Simulation summary

gas-phase abstraction from Zn(CH3)2 by CH3 to form Zn(CH2)(CH3) and CH4 was studied in transition-state theory with Eckart tunneling on ωB97M-V//ωB97X-D3(BJ), where its log10 k_HPL at 100 °C (k in cm³/molecule/s) equals -18.8, its log10 k_HPL at 200 °C (k in cm³/molecule/s) equals -17.6, its log10 k_HPL at 300 °C (k in cm³/molecule/s) equals -16.7 and its log10 k_HPL at 400 °C (k in cm³/molecule/s) equals -16.0.

the gas-phase reaction C6H5NH2 + SiF(OSiH3)3 → HF + Si(OSiH3)3(NHC6H5) (second reactant: a molecular model of a fluoride; surface modeled: silica) was studied in transition-state theory with Eckart tunneling on PW6B95-D3(BJ)//ωB97X-D3(BJ) (remark: not checked against measurements), where its log10 k_HPL at 100 °C (k in cm³/molecule/s) equals -30.8, its log10 k_HPL at 200 °C (k in cm³/molecule/s) equals -28.0, its log10 k_HPL at 300 °C (k in cm³/molecule/s) equals -26.1 and its log10 k_HPL at 400 °C (k in cm³/molecule/s) equals -24.7.

Within transition-state theory with Eckart tunneling on PW6B95-D3(BJ)//ωB97X-D3(BJ), the gas-phase reaction Al(CH3CH(CH3)O)(CH3)2 + HOSiH2OSiH2OH → Al(OSiH2OSiH2OH)(CH3)2 + CH3CH(CH3)OH (path: proton relay through the neighboring OH; second reactant: a molecular model of a pair of neighbouring silanols; surface modeled: silica) (remark: not checked against measurements; in ωB97M-V at 300 °C it's limited by collisions, so only an upper bound; the direct proton transfer may be lower; overstated, as the saddle lies below the reactants) is found to have a log10 k_HPL at 100 °C (k in cm³/molecule/s) of -9.5, a log10 k_HPL at 200 °C (k in cm³/molecule/s) of -9.5, a log10 k_HPL at 300 °C (k in cm³/molecule/s) of -9.8 and a log10 k_HPL at 400 °C (k in cm³/molecule/s) of -10.8.

Within transition-state theory with Eckart tunneling on ωB97M-V//ωB97X-D3(BJ), the gas-phase ligand exchange Cu(dmap)2 + Si2H6 → CuH(dmap) + CH3N(CH3)CH2CH(CH3)OSiH2SiH3 (dmap: 1-dimethylamino-2-propoxide) (remark: not checked against measurements) is found to have a log10 k_HPL at 100 °C (k in cm³/molecule/s) of -17.9, a log10 k_HPL at 200 °C (k in cm³/molecule/s) of -17.3, a log10 k_HPL at 300 °C (k in cm³/molecule/s) of -16.9 and a log10 k_HPL at 400 °C (k in cm³/molecule/s) of -16.6.

the gas-phase oxidative addition RhCl(CO) + CH4 → RhH(CH3)Cl(CO) was studied in transition-state theory with Eckart tunneling on CCSD(T)//ωB97X-D3(BJ) (remark: the same calculation in ωB97M-V missed its lab check on rates; needs a change of spin, so may be far slower; may be far slower at low pressure; its basis overbinds saddles with such heavy atoms, so the barrier is probably too low), where its base-10 logarithm of the bimolecular rate constant in cm³ molecule⁻¹ s⁻¹ for the singlet path at 100 °C in the high-pressure limit equals -10.5, its base-10 logarithm of the bimolecular rate constant in cm³ molecule⁻¹ s⁻¹ for the singlet path at 200 °C in the high-pressure limit equals -10.8, its base-10 logarithm of the bimolecular rate constant in cm³ molecule⁻¹ s⁻¹ for the singlet path at 300 °C in the high-pressure limit equals -11.0 and its base-10 logarithm of the bimolecular rate constant in cm³ molecule⁻¹ s⁻¹ for the singlet path at 400 °C in the high-pressure limit equals -11.1.

the gas-phase reaction Ni(dmap)2 + H → Ni(CH3N(CH2)CH2CH(CH3)O)(dmap) + H2 (dmap: 1-dimethylamino-2-propoxide) was studied in transition-state theory with Eckart tunneling on r2SCAN-D4//ωB97X-D3(BJ) (remark: not checked against measurements; spin-contaminated), where its log10 k_HPL at 100 °C (k in cm³/molecule/s) equals -10.1, its log10 k_HPL at 200 °C (k in cm³/molecule/s) equals -10.1, its log10 k_HPL at 300 °C (k in cm³/molecule/s) equals -10.2 and its log10 k_HPL at 400 °C (k in cm³/molecule/s) equals -10.1.

Within transition-state theory with Eckart tunneling on ωB97M-V//ωB97X-D3(BJ), the gas-phase oxidative addition Rh(C2H4)2(acac) + HCl → RhH(C2H4)2(acac)Cl (acac: acetylacetonate) (remark: this method missed its lab check on rates; may be far slower at low pressure) is found to have a log10 k_HPL at 100 °C (k in cm³/molecule/s) of -22.3, a log10 k_HPL at 200 °C (k in cm³/molecule/s) of -20.4, a log10 k_HPL at 300 °C (k in cm³/molecule/s) of -19.0 and a log10 k_HPL at 400 °C (k in cm³/molecule/s) of -18.1.

the gas-phase silylation reaction MoCl4 + SiH2Cl2 → Mo(SiHCl2)Cl3 + HCl was studied in transition-state theory with Eckart tunneling on PBE0-D3(BJ)//ωB97X-D3(BJ) (ωB97X-V for some structures) (remark: not checked against measurements), where its log10 k_HPL at 100 °C (k in cm³/molecule/s) equals -31.3, its log10 k_HPL at 200 °C (k in cm³/molecule/s) equals -27.7, its log10 k_HPL at 300 °C (k in cm³/molecule/s) equals -25.2 and its log10 k_HPL at 400 °C (k in cm³/molecule/s) equals -23.5.

Within transition-state theory with Eckart tunneling on PW6B95-D3(BJ)//ωB97X-D3(BJ), the gas-phase abstraction Ir(EtCp)(cod) + H → Ir(cyclo[C(CHCH3)CHCHCHCH])(cod) + H2 (cod: 1,5-cyclooctadiene) (remark: not checked against measurements) is found to have a log10 k_HPL at 100 °C (k in cm³/molecule/s) of -11.9, a log10 k_HPL at 200 °C (k in cm³/molecule/s) of -11.6, a log10 k_HPL at 300 °C (k in cm³/molecule/s) of -11.4 and a log10 k_HPL at 400 °C (k in cm³/molecule/s) of -11.3.

the gas-phase formation of NbBr4Cl and SiH2BrCl from NbBr5 and SiH2Cl2 via ligand exchange was studied in transition-state theory with Eckart tunneling on PBE0-D3(BJ)//ωB97X-D3(BJ) (remark: not checked against measurements), where its log10 k_HPL at 100 °C (k in cm³/molecule/s) equals -24.5, its log10 k_HPL at 200 °C (k in cm³/molecule/s) equals -22.5, its log10 k_HPL at 300 °C (k in cm³/molecule/s) equals -21.2 and its log10 k_HPL at 400 °C (k in cm³/molecule/s) equals -20.3.

the gas-phase silylation reaction WBr5 + Si2H6 → W(SiH3)Br4 + SiH3Br was studied in transition-state theory with Eckart tunneling on PW6B95-D3(BJ)//ωB97X-D3(BJ) (remark: not checked against measurements; strong spin-orbit coupling is left out), where its log10 k_HPL at 100 °C (k in cm³/molecule/s) equals -28.7, its log10 k_HPL at 200 °C (k in cm³/molecule/s) equals -26.0, its log10 k_HPL at 300 °C (k in cm³/molecule/s) equals -24.2 and its log10 k_HPL at 400 °C (k in cm³/molecule/s) equals -22.9.

Within transition-state theory with Eckart tunneling on r2SCAN-D4//ωB97X-D3(BJ), the gas-phase formation of Sn(C2H5)Cl3 and Zn(C2H5)Cl from SnCl4 and Zn(C2H5)2 via ligand exchange (remark: not checked against measurements) is found to have a log10 k_HPL at 100 °C (k in cm³/molecule/s) of -16.1, a log10 k_HPL at 200 °C (k in cm³/molecule/s) of -16.0, a log10 k_HPL at 300 °C (k in cm³/molecule/s) of -15.8 and a log10 k_HPL at 400 °C (k in cm³/molecule/s) of -15.7.

the gas-phase reaction Pt(CH2CHCH2)2 + HCl → Pt(CH2CHCH2)Cl + CH3CHCH2 was studied in transition-state theory with Eckart tunneling on r2SCAN-D4//ωB97X-D3(BJ) (remark: the same calculation in ωB97M-V missed its lab check on rates; a lower saddle may exist), where its log10 k_HPL at 100 °C (k in cm³/molecule/s) equals -21.1, its log10 k_HPL at 200 °C (k in cm³/molecule/s) equals -19.4, its log10 k_HPL at 300 °C (k in cm³/molecule/s) equals -18.2 and its log10 k_HPL at 400 °C (k in cm³/molecule/s) equals -17.4.

Within transition-state theory with Eckart tunneling on PBE0-D3(BJ)//ωB97X-D3(BJ), AlF3 + SiH2 → Al(SiH2F)F2 (insertion, gas phase) (remark: the same calculation in ωB97M-V missed its lab check on rates; in ωB97M-V at 300 °C it's limited by collisions, so only an upper bound; overstated, as the saddle lies below the reactants; may be far slower at low pressure) is found to have a log10 k_HPL at 100 °C (k in cm³/molecule/s) of -9.3, a log10 k_HPL at 200 °C (k in cm³/molecule/s) of -9.3, a log10 k_HPL at 300 °C (k in cm³/molecule/s) of -9.2 and a log10 k_HPL at 400 °C (k in cm³/molecule/s) of -9.2.

Within transition-state theory with Eckart tunneling on ωB97M-V//ωB97X-D3(BJ), the gas-phase reaction SiCl(CH3)3 + HOSiH2OSiH2OH → Si(CH3)3(OSiH2OSiH2OH) + HCl (second reactant: a molecular model of a pair of neighbouring silanols; surface modeled: silica) (remark: not checked against measurements; a proton relay through the neighboring OH wasn't searched, and can be far lower) is found to have a log10 k_HPL at 100 °C (k in cm³/molecule/s) of -28.3, a log10 k_HPL at 200 °C (k in cm³/molecule/s) of -25.8, a log10 k_HPL at 300 °C (k in cm³/molecule/s) of -24.2 and a log10 k_HPL at 400 °C (k in cm³/molecule/s) of -23.0.

Within transition-state theory with Eckart tunneling on CCSD(T)//ωB97X-D3(BJ), the gas-phase reaction TaI5 + HCl → TaClI4 + HI (remark: the same calculation in ωB97M-V missed its lab check on rates; its basis overbinds saddles with such heavy atoms, so the barrier is probably too low) is found to have a log10 k_HPL at 100 °C (k in cm³/molecule/s) of -15.8, a log10 k_HPL at 200 °C (k in cm³/molecule/s) of -15.2, a log10 k_HPL at 300 °C (k in cm³/molecule/s) of -14.8 and a log10 k_HPL at 400 °C (k in cm³/molecule/s) of -14.5.

the gas-phase abstraction SiH(CH3)3 + O → Si(CH3)3 + OH was studied in transition-state theory with Eckart tunneling on ωB97M-V//ωB97X-D3(BJ) (remark: a lower saddle may exist), where its log10 k_HPL at 100 °C (k in cm³/molecule/s) equals -10.6, its log10 k_HPL at 200 °C (k in cm³/molecule/s) equals -10.7, its log10 k_HPL at 300 °C (k in cm³/molecule/s) equals -10.7 and its log10 k_HPL at 400 °C (k in cm³/molecule/s) equals -10.8.

Within transition-state theory with Eckart tunneling on r2SCAN-D4//ωB97X-D3(BJ), the gas-phase reaction MoO2F2 + HCl → MoO2ClF + HF (remark: the same calculation in ωB97M-V missed its lab check on rates) is found to have a log10 k_HPL at 100 °C (k in cm³/molecule/s) of -17.2, a log10 k_HPL at 200 °C (k in cm³/molecule/s) of -16.3, a log10 k_HPL at 300 °C (k in cm³/molecule/s) of -15.8 and a log10 k_HPL at 400 °C (k in cm³/molecule/s) of -15.3.

Within transition-state theory with Eckart tunneling on r2SCAN-D4//ωB97X-D3(BJ), the gas-phase protolysis Ru(C2H5)Cp(CO)2 + H2O2 → Ru(OOH)Cp(CO)2 + C2H6 (remark: the same calculation in ωB97M-V missed its lab check on rates) is found to have a log10 k_HPL at 100 °C (k in cm³/molecule/s) of -37.3, a log10 k_HPL at 200 °C (k in cm³/molecule/s) of -32.5, a log10 k_HPL at 300 °C (k in cm³/molecule/s) of -29.4 and a log10 k_HPL at 400 °C (k in cm³/molecule/s) of -27.1.

Within transition-state theory with Eckart tunneling on PBE0-D3(BJ)//ωB97X-D3(BJ), the gas-phase formation of TaHI4 and SiHCl2I from TaI5 and SiH2Cl2 via ligand exchange (remark: not checked against measurements) is found to have a log10 k_HPL at 100 °C (k in cm³/molecule/s) of -23.0, a log10 k_HPL at 200 °C (k in cm³/molecule/s) of -21.4, a log10 k_HPL at 300 °C (k in cm³/molecule/s) of -20.4 and a log10 k_HPL at 400 °C (k in cm³/molecule/s) of -19.6.

Within transition-state theory with Eckart tunneling on PBE0-D3(BJ)//ωB97X-D3(BJ), the gas-phase abstraction RhCl3 + CH3 → RhCl2 + CH3Cl (remark: not checked against measurements; in ωB97M-V at 300 °C it's limited by collisions, so only an upper bound; a ground state's spin is unsure; needs a change of spin, so may be far slower; overstated, as the saddle lies below the reactants) is found to have a common logarithm of the second-order rate constant k_∞ in cm³/(molecule·s) at 100 °C via the doublet pathway of -9.2, a common logarithm of the second-order rate constant k_∞ in cm³/(molecule·s) at 200 °C via the doublet pathway of -9.2, a common logarithm of the second-order rate constant k_∞ in cm³/(molecule·s) at 300 °C via the doublet pathway of -9.1 and a common logarithm of the second-order rate constant k_∞ in cm³/(molecule·s) at 400 °C via the doublet pathway of -9.1.

Within transition-state theory with Eckart tunneling on ωB97M-V//ωB97X-D3(BJ), the gas-phase addition Mo((CH3)3CN)2(N(CH3)2)2 + H2 → MoH((CH3)3CNH)((CH3)3CN)(N(CH3)2)2 (remark: not checked against measurements; may be far slower at low pressure) is found to have a log10 k_HPL at 100 °C (k in cm³/molecule/s) of -35.3, a log10 k_HPL at 200 °C (k in cm³/molecule/s) of -30.8, a log10 k_HPL at 300 °C (k in cm³/molecule/s) of -27.8 and a log10 k_HPL at 400 °C (k in cm³/molecule/s) of -25.6.

Within transition-state theory with Eckart tunneling on ωB97M-V//ωB97X-D3(BJ), the gas-phase reaction Co(CH2CHCH2)(CO)3 + N2H4 → Co(NH2NH)(CO)3 + CH3CHCH2 (remark: this method missed its lab check on rates) is found to have a log10 k_HPL at 100 °C (k in cm³/molecule/s) of -28.5, a log10 k_HPL at 200 °C (k in cm³/molecule/s) of -25.6, a log10 k_HPL at 300 °C (k in cm³/molecule/s) of -23.6 and a log10 k_HPL at 400 °C (k in cm³/molecule/s) of -22.2.

Within transition-state theory with Eckart tunneling on ωB97M-V//ωB97X-D3(BJ), the gas-phase reaction Ti(N(CH3)2)4 + SiH(NH2)3 → TiH(N(CH3)2)3 + Si(NH2)3(N(CH3)2) (second reactant: a molecular model of a hydride on nitride; surface modeled: silicon nitride) (remark: not checked against measurements) is found to have a log10 k_HPL at 100 °C (k in cm³/molecule/s) of -24.6, a log10 k_HPL at 200 °C (k in cm³/molecule/s) of -22.8, a log10 k_HPL at 300 °C (k in cm³/molecule/s) of -21.6 and a log10 k_HPL at 400 °C (k in cm³/molecule/s) of -20.8.